{"formula": "tetragonal lanthanum iron aluminum oxide (La3FeAl2O9)", "sg": "P4/mmm", "xc": "MACE-MPA-0 (machine-learned potential)", "cell volume per atom [Å³/atom]": 11.5}